{"compound": "RuNiAl3", "space_group": "I4mm", "method": "SevenNet-l3i5 (machine-learned potential)", "elastic tensor component C44 [GPa]": 45.33}
{"compound": "MgRuN2", "space_group": "R3m", "method": "SevenNet-l3i5 (machine-learned potential)", "elastic tensor component C44 [GPa]": 14.50, "ν (Hill average)": 0.424, "longitudinal sound speed in the polycrystalline material [km/s]": 5.834, "polycrystalline transverse sound velocity [km/s]": 2.114, "Debye characteristic temperature from elastic data [K]": 306.4}
{"compound": "Ca3Ag3P2As", "space_group": "P-62m", "method": "GGA-PBEsol", "remark": "doubtful", "elastic tensor component C44 [GPa]": 50.18, "ν (Hill average)": 0.247, "longitudinal sound speed in the polycrystalline material [km/s]": 5.008, "polycrystalline transverse sound velocity [km/s]": 2.903, "Debye characteristic temperature from elastic data [K]": 355.4}
{"compound": "FePt2Ni2", "space_group": "R-3m", "method": "EAM (force field)", "elastic tensor component C44 [GPa]": 53.13, "ν (Hill average)": 0.357, "longitudinal sound speed in the polycrystalline material [km/s]": 4.067, "polycrystalline transverse sound velocity [km/s]": 1.916, "Debye characteristic temperature from elastic data [K]": 274.7}
{"compound": "VSiC2", "space_group": "P3m1", "method": "PET-MAD-S 1.6 (machine-learned potential)", "elastic tensor component C44 [GPa]": 80.97}
{"compound": "InGaO3", "space_group": "R-3", "method": "SevenNet-0+D3(BJ) (machine-learned potential)", "elastic tensor component C44 [GPa]": 58.20, "ν (Hill average)": 0.340, "longitudinal sound speed in the polycrystalline material [km/s]": 6.218, "polycrystalline transverse sound velocity [km/s]": 3.063, "Debye characteristic temperature from elastic data [K]": 455.1}
{"compound": "Y4SbAsS3", "space_group": "P-6m2", "method": "optB88-vdW", "remark": "doubtful: differences from other cells or methods may come from unequal k-meshes, smearings or other settings", "elastic tensor component C44 [GPa]": 34.68, "ν (Hill average)": 0.283, "longitudinal sound speed in the polycrystalline material [km/s]": 4.905, "polycrystalline transverse sound velocity [km/s]": 2.698, "Debye characteristic temperature from elastic data [K]": 301.0}
{"compound": "Hf2Ti2CN3", "space_group": "R3m", "method": "PET-OMat-S (machine-learned potential)", "elastic tensor component C44 [GPa]": 166.4, "ν (Hill average)": 0.241}
{"compound": "HfTi2Fe", "space_group": "P4/mmm", "method": "PET-OMat-S (machine-learned potential)", "elastic tensor component C44 [GPa]": 39.79, "ν (Hill average)": 0.332, "longitudinal sound speed in the polycrystalline material [km/s]": 4.656, "polycrystalline transverse sound velocity [km/s]": 2.334, "Debye characteristic temperature from elastic data [K]": 308.2}
{"compound": "beta-Sn3N4", "method": "PET-MAD-S 1.6+D3(BJ) (machine-learned potential)", "elastic tensor component C44 [GPa]": 30.23, "maximum zone-centre vibrational frequency of the computational cell [cm^-1]": 764.1, "ν (Hill average)": 0.382, "Vickers hardness HV from an empirical formula [GPa]": 4.542, "longitudinal sound speed in the polycrystalline material [km/s]": 5.174, "polycrystalline transverse sound velocity [km/s]": 2.260, "experimental value": "Sn3N4 (γ, spinel, Fd-3m): Vickers hardness = 11 GPa"}
{"compound": "SnSi5C6", "space_group": "P3m1", "method": "PET-OMat-S (machine-learned potential)", "elastic tensor component C44 [GPa]": 135.4}
{"compound": "Cu2InAlO4", "space_group": "P-3m1", "method": "MACE-MPA-0+D3(BJ) (machine-learned potential)", "elastic tensor component C44 [GPa]": 20.01, "ν (Hill average)": 0.360, "longitudinal sound speed in the polycrystalline material [km/s]": 5.790, "polycrystalline transverse sound velocity [km/s]": 2.707, "Debye characteristic temperature from elastic data [K]": 396.9}
{"compound": "In3NPAs", "space_group": "P3m1", "method": "MACE-MPA-0 (machine-learned potential)", "elastic tensor component C44 [GPa]": 21.27}
{"compound": "InAl2P2As", "space_group": "P3m1", "method": "PET-OMat-S (machine-learned potential)", "elastic tensor component C44 [GPa]": 31.96}
{"compound": "RuIrZnSn", "space_group": "P4mm", "method": "PET-MAD-S 1.6 (machine-learned potential)", "elastic tensor component C44 [GPa]": 90.98, "ν (Hill average)": 0.301, "longitudinal sound speed in the polycrystalline material [km/s]": 4.828, "polycrystalline transverse sound velocity [km/s]": 2.575, "Debye characteristic temperature from elastic data [K]": 347.5}
{"compound": "ilmenite-type ZnSnO3", "space_group": "R-3", "method": "rigid-ion Morse (force field)", "elastic tensor component C44 [GPa]": 40.40}